Within LAK on r2SCAN geometries, an O atom (neighbours Ga at 1.88 Å (which has 4 O), Zn at 1.98 Å (4 O), Zn at 2.05 Å (3 O), In at 2.42 Å (5 O); 2.87 Å from the defect) at an O vacancy (charge +1; the missing O was bonded to 1 In and 3 Zn; nearest metals Zn at 1.9 Å, Zn at 2.1 Å, In at 2.1 Å, Zn at 2.5 Å and Ga at 3.3 Å) in non-crystalline InGaZnO4 (remark: not checked against measurements; a learned potential made the glass; it may ionize in a larger cell; this form is never the stable one in HSE06) is found to have a Fermi contact coupling A_iso of ¹⁷O of -138 MHz, a smallest-magnitude ¹⁷O A-tensor principal component of -130 MHz, an intermediate-magnitude principal component of the oxygen-17 hyperfine interaction of -130 MHz and a principal value of A(¹⁷O) with the largest magnitude of -153 MHz.